Calculations on chromium interstitial migration in zirconium carbide (ZrC) (Fm-3m) with r²SCAN yield a Bader charge of Cr in the lowest-energy configuration of 0.93 e, a m_Cr, lowest-energy state of 0 μ_B, a relaxation volume Ω_rel of the lowest-energy state of 19.6 Å3, a closest Cr-C contact in the lowest-energy structure of 1.90 angstrom and a closest Cr-Zr contact in the lowest-energy structure of 2.42 angstrom.